At the PBEsol level, the band of the Hf-O stretch of OH bonded to Hf (the 3rd highest in wavenumber of 3 such; 2 modes per cell) at the reacting site before the step Hf-O-H* + ZrCl4 → Hf-O-ZrCl3* + HCl (earlier: HfCl4 binds at O-H and loses Cl as HCl, then H2O replaces the grafted group's Cl with OH, releasing HCl (three times)) on hydroxylated (101) face of α-cristobalite SiO<sub>2</sub> with 4.9 OH nm⁻² present as single silanols (cell area 1.6 nm²) shows an average length of the stretching bonds of 2.024 angstrom.
At the rev-vdW-DF2 level, the band of the O-H stretch of hydrogen-bonded OH bonded to two Al (2 modes per cell) at the reacting site before the step O-H* + MoOCl4 → O-MoOCl3* + HCl on OH-terminated α-Al<sub>2</sub>O<sub>3</sub>(0001) with 15.3 bridging OH nm⁻² (cell area 1.4 nm²) shows an average length of the stretching bonds of 0.986 angstrom.
At the PBEsol level, the band of the antisymmetric Mo-F stretch of F bonded to Mo (2 modes per cell) at the reacting site after the step N-MoF5* + N2H4 → N-MoF4(NHNH2)* + HF (earlier: MoF6 binds at N-H and loses F as HF; one surface proton had also moved) on β-Si3N4(0001) with 6.0 NH2 and 6.0 NH per nm² (1.5 nm² cell) (remark: the product may have lower forms) shows an average length of the stretching bonds of 1.961 angstrom.
According to PBEsol, the band of the O-H stretch of hydrogen-bonded OH bonded to two Hf (the lower in wavenumber of 2 such; one mode per cell) at the reacting site after the step O-H* + HfCl4 → O-HfCl3* + HCl on hydroxylated (001) face of monoclinic-phase HfO<sub>2</sub> with bridge-bonded OH at an areal density of 7.6 nm⁻² (cell area 1.1 nm²) (remark: the product may have lower forms) has an average length of the stretching bonds of 1.034 angstrom.